First-principles data

- bare m-HfO2(-111) surface, ligand transfer O* + CF4 → O-CF3* + F*, which hands F to a top Hf atom (originally bonded to 6 O), 1.31 nm² cell: r2SCAN+rVV10 qTS(Hf) of the reacting atom (Bader) 2.76 e, qTS(O) of the reacting atom (Bader) -1.16 e, qTS(C) of the reacting atom (Bader) 2.39 e, qTS(F) of the reacting atom (Bader) -0.63 e